{"formula": "P-4m2 phase of Si3Ge with antimony substituted for 2.08% of its silicon atoms (7.5×10²⁰ dopants per cm³)", "case": "ordered alloy, periodic array of neutral dopants, site beside 2 Si and 2 Ge, at the undoped r2SCAN lattice, site symmetry mm2, no spin-orbit coupling", "xc": "TASK on r²SCAN geometries", "remark": "not checked against measurements; another form is close in energy, and other methods may prefer it", "energy of the conduction valley at 0.33 of the way from Γ to Z relative to the band edge (undoped host) [eV]": 0.254, "change on doping in the energy of the conduction valley at 0.33 of the way from Γ to Z relative to the band edge [eV]": 0.001}
{"formula": "Si3Ge (P-4m2) at a substitutional C doping level of 1.5×10²¹/cm³ (4.17% of Si positions)", "case": "ordered alloy, periodic array of neutral dopants, site beside 4 Si, at the undoped r2SCAN lattice, site symmetry -42m, no spin-orbit coupling", "xc": "LAK on r²SCAN geometries", "remark": "not checked against measurements; another form is close in energy, and other methods may prefer it", "energy of the conduction valley at 0.33 of the way from Γ to Z relative to the band edge (undoped host) [eV]": 0.156, "change on doping in the energy of the conduction valley at 0.33 of the way from Γ to Z relative to the band edge [eV]": 0.051}